| crystal | case | functional | remark | ΔG°(25 °C) [kJ mol⁻¹] |
|---|---|---|---|---|
| aqueous conversion of [Cr(H2O)6]²⁺ (octahedral, quintet) to [Cr(H2O)5]²⁺ (square pyramidal, quintet) | balanced by liquid water | PBE0-D3(BJ)/SMD//B3LYP-D4 with no outer waters | not checked against measurements | 0.2 |